Compound & Space group & Functional & Magnetic moment [μB per atom] \\
\hline
Sr3ZnCoO6 & P-1 & r2SCAN+U & 0.0 \\